Calculated properties

Within r²SCAN, an O vacancy near the interface of the (001) face of monoclinic ZrO2 on amorphous SiO2 (5.9 Å into the monoclinic ZrO2 layer from interface 1, 3-fold coordinated by Zr) (remark: one site in one model; shallow levels aren't counted) is found to have a most stable charge state for E_F at the valence band maximum of monoclinic ZrO2 of 2 e and a lowest-formation-energy charge state for E_F at the conduction band edge of m-ZrO2 of 0.00 e.